Simulation summary

r²SCAN molecular dynamics predicts that the recoil ejection of CuI from the surface of (111) surface of copper, initially bare, with 6.1 iodine atoms added per square nanometer (CuI kicked as a unit along the outward surface normal, shared ligands included, bound by 9 Cu-Cu and 2 I-Cu bonds, Cu 2.22 Å below the topmost atom, 0.66 nm² supercell, T = 0 K, one 5.973 eV recoil trajectory) has a normal component of the CuI kinetic energy after 187.26 fs of 1.92 eV, a normal component of the CuI kinetic energy after 229.11 fs of 1.62 eV, a normal component of the CuI kinetic energy after 264.98 fs of 1.38 eV, a normal component of the CuI kinetic energy after 312.81 fs of 1.02 eV, a normal component of the CuI kinetic energy after 366.62 fs of 0.62 eV and a normal component of the CuI kinetic energy after 438.37 fs of 0.30 eV.